Computed values

- AlBSb2 (R3m): DFT-PBEsol density of states within about 0.4 eV of the Fermi level 0.113 states/eV per atom
- titanium iron germanide TiFe6Ge6 (P6/mmm), silicon dopant on a germanium site (SiGe) (site 1 of 3), x_Si = 16.7%: DFT (LDA) density of states within about 0.4 eV of the Fermi level 1.028 states/eV per atom, spin polarisation near the Fermi level -37.12 %, net spin moment of the cell 7.701 μB, largest spin moment on one atom 1.331 μB
- Pt-Cu-Al compound PtCuAl3 (P-3m1): DFT-PBEsol density of states within about 0.4 eV of the Fermi level 0.190 states/eV per atom
- rhodium nickel arsenide RhNiAs (P4/nmm), neutral rhodium vacancy (VRh), calculated in a cell of 24 atoms: DFT (LDA) density of states within about 0.4 eV of the Fermi level 0.347 states/eV per atom
- TaWS2Se2 (P3m1), neutral selenium vacancy (VSe) (next to 3 Ta), calculated in a cell of 24 atoms: TPSS density of states within about 0.4 eV of the Fermi level 0.200 states/eV per atom
- MoSi7C8 (R3m), gallium dopant on a silicon site (GaSi) (site 5 of 7), x_Ga = 14.3%: vdW-DF-cx (remark: doubtful: the average over energy may be far from the value at the Fermi level itself, and can even change the other way) density of states within about 0.4 eV of the Fermi level 0.112 states/eV per atom
- cobalt iron nitride CoFe7N2 (P4/mmm): DFT-PBE density of states within about 0.4 eV of the Fermi level 1.025 states/eV per atom, spin polarisation near the Fermi level -49.10 %, largest spin moment on one atom 2.976 μB
- TaNb5N6 (P-6m2), Ti substituting for Nb (site 2 of 3), 20% Ti: DFT (r2SCAN) density of states within about 0.4 eV of the Fermi level 0.289 states/eV per atom
- HFeSe2 (Pnnm), magnesium dopant on an iron site (MgFe), +0.8% biaxial strain in the (001) plane (indexed on the ordered cell), 25% Mg doping: DFT-PBEsol (remark: doubtful: the average over energy may be far from the value at the Fermi level itself, and can even change the other way) density of states within about 0.4 eV of the Fermi level 0.542 states/eV per atom, spin polarisation near the Fermi level -36.83 %
- ThAu2Al2 (P4/nmm), La substituting for Th, 25% La: DFT (r2SCAN) (remark: doubtful) density of states within about 0.4 eV of the Fermi level 0.393 states/eV per atom
- ordered PdTe0.5Se1.5 (Pc): DFT-PBE density of states within about 0.4 eV of the Fermi level 0.588 states/eV per atom
- Ti2SnCN2 (P3m1), neutral nitrogen vacancy (VN) (next to 6 Ti), calculated in a cell of 24 atoms: DFT-PBEsol density of states within about 0.4 eV of the Fermi level 0.347 states/eV per atom
- Co3S4 (Fd-3m): TPSS density of states within about 0.4 eV of the Fermi level 0.679 states/eV per atom
- titanium germanide Ti5Ge3 (P63/mcm): PW91 density of states within about 0.4 eV of the Fermi level 0.721 states/eV per atom
- LaRh2B2C (I4/mmm): SCAN density of states within about 0.4 eV of the Fermi level 0.344 states/eV per atom
- tungsten mononitride(10-10) (P63mc), film 7.5 angstroms in thickness: r2SCAN+SOC density of states within about 0.4 eV of the Fermi level 0.526 states/eV per atom